Simulation summary

r2SCAN meta-GGA run on SnSrO3 [No. 20], neutral O vacancy (site 3 of 4), supercell of 40 atoms finished: average outward relaxation of the first-neighbor shell around the defect = -0.186 Å, greatest distance moved by any host atom = 1.086 Å
BEEF-vdW run on TiTa2HfSi2 [No. 26] finished: electronic density of states near the Fermi level (within about 0.4 eV) = 0.577 states/eV per atom, energy relative to the composition-weighted average of TaTiSi and HfTaSi in their P4/mbm forms = 2.588 meV/atom
GW (G0W0 from PBEsol) run on Ga2InP3 [No. 3] finished: theoretical largest gap near EF = 1.881 eV, theoretical gap between the highest occupied and lowest unoccupied levels = 1.881 eV
LAK run on SrNa2O2 [No. 164], neutral Sr vacancy, supercell of 45 atoms finished: net spin magnetisation per cell = 2 μB, largest on-site spin moment = 0.232 μB
r2SCAN+D3(BJ)-ATM run on Ga3AlP3As [Pmm2], neutral Ga-on-As antisite (next to 4 Al), 32-atom cell (remark: doubtful: the moment doesn't fit the electron count, so bands are partly filled on this k-mesh) finished: theoretical largest gap near EF = 0.254 eV, theoretical gap between the highest occupied and lowest unoccupied levels = 0.000 eV
HSE06 hybrid DFT run on Zn2TlRbSb2 [No. 164] finished: theoretical band gap = 0.98 eV
DFT (PBEsol) run on NiPd(11-20) surface [No. 156], slab thickness = 6.6 Å finished: mean NN distance = 2.423 Å, film thickness measured between the outermost atomic centers = 5.387 Å, shortest interatomic distance d_min = 2.303 Å
r2SCAN meta-GGA run on AlRh9V2 [No. 123] finished: lattice parameter a = 3.782 Å, c lattice constant = 11.35 Å
r2SCAN meta-GGA run on VCo2Ga [Fm-3m], (110) surface, 8.0 Å film (remark: doubtful) finished: surface energy σ = 2.46 J m-2
r2SCAN meta-GGA run on Y3Rh [Pnma], (100) surface, 7.1 Å film finished: electronic density of states near the Fermi level (within about 0.2 eV) = 1.420 states/eV per atom
DFT (PBEsol) run on Be4Si3CN8 [No. 5] finished: V/N = 7.8 A^3/atom
vdW-DF2 run on ZnPdLa4 [No. 124] (remark: doubtful: it includes the strain energy of another functional's geometry) finished: formation energy = -0.28 eV/atom
HISS run on HfAlC2 [P4/mmm], (110) surface, 11.3 Å film finished: electronic density of states near the Fermi level (within about 0.2 eV) = 0.477 states/eV per atom
DFT-LDA run on Pt2CoRh(11-20) surface [No. 166], slab thickness = 8.1 Å finished: electronic density of states near the Fermi level (within about 0.2 eV) = 1.612 states/eV per atom, electron spin polarization in an energy window around EF = -14.27 %, largest on-site spin moment = 1.991 μB
PET-OMat-S (machine-learned potential) run on Na3BrI2 [No. 71], neutral I antisite on the Br site, 30-site supercell, all Δμ = 0 relative to the elemental phases finished: formation enthalpy = 0.60 eV
DFT (PBEsol) run on MnAu5Al [P4/mmm], neutral Mn-on-Al antisite, 28-atom cell finished: electronic density of states near the Fermi level (within about 0.4 eV) = 0.402 states/eV per atom, electron spin polarization in an energy window around EF = 1.86 %, net spin magnetisation per cell = 3.828 μB, largest on-site spin moment = 4.226 μB